| Formula | Space group | System | Functional | Remark | Result |
|---|---|---|---|---|---|
| FeIr3 | Pm-3m | - | SCAN+rVV10 | - | DOS near E_F (about ±0.4 eV) 0.881 states/eV per atom; spin polarization around the Fermi energy 31.02 %; largest on-site spin moment 3.133 μB |
| alpha-Mg2C3 | - | Re on the Mg site, 1/16 substitution | AM05 | doubtful | total spin magnetic moment of the cell 0.479 μB; largest on-site spin moment 0.228 μB |
| Cr2CoGe | F-43m | - | PBEsol | doubtful; without LO-TO splitting | maximum zone-center phonon frequency (no LO-TO splitting) 298 cm-1 |
| NiTa2S6 | C2/m | - | rVV10 | without LO-TO splitting | maximum zone-center phonon frequency (no LO-TO splitting) 382 cm-1 |
| monoclinic Be2Cd2Zn3S7 | Cm | In on the Cd site (site 2 of 2), 1/6 substitution | HSE06 | - | calculated largest energy gap near the Fermi level 1.961 eV; calculated energy of the lowest unoccupied state relative to the highest occupied state 0.587 eV; total spin magnetic moment of the cell 0.999 μB; largest on-site spin moment 0.297 μB |
| triclinic Mg2Cu4Si2S2SbTe5 | P1 | close dopant pair | HSE06 | doubtful: it includes the strain energy of another functional's geometry | energy of the pair relative to the two isolated defects -0.747 eV |
| monoclinic Sc2BiSbTe6 | Pm | two-dimensional structure, 1 monolayer | r²SCAN+D3(BJ) | doubtful | electron affinity (EA) 4.72 eV |
| orthorhombic Cu2Zn3 (100) surface | Fdd2 | film thickness 8.7 Å | BEEF-vdW | - | vacuum work function 4.71 eV |
| rhombohedral AcOH (10-10) surface | R-3m | film thickness 3.6 Å | HISS | - | calculated band gap E_g 4.34 eV |
| Au8Sn | I4/mmm | (001) surface, 6.1 Å film | r2SCAN | - | mean nearest-neighbour (NN) spacing 2.881 angstrom; separation of the film's two opposite outermost atomic planes 4.285 angstrom; smallest interatomic separation 2.856 angstrom |
| CrB-type WB | - | Mo on the W site, 1/14 substitution | r2SCAN | - | energy of substitution -0.36 eV |
| tetragonal Zr3Fe (110) surface | P4/mmm | film thickness 4.5 Å | PET-OMat-S (machine-learned potential) | - | specific surface energy 1.24 J/m^2 |